Computed values

Compound & Case & Theory & Zero-point correction to the activation barrier (from the adsorbed state) [eV] & Zero-point correction to the transition-state energy (relative to the separated reactants) [eV] & Zero-point correction to the adsorption energy before reaction [eV] & Zero-point correction to the reaction energy (from the separated reactants to the product) [eV] \\
\hline
Ge(110), with one H on each top Ge atom & etch step (*Ge)(*GeH)2GeH + NH3(g) → (*Ge)(*GeH)GeH(NH2) + *GeH2 (NH3 breaking the Ge-Ge chain bond), 1.36 nm² cell & r2SCAN+rVV10 & -0.10 & -0.07 & 0.04 & -0.01 \\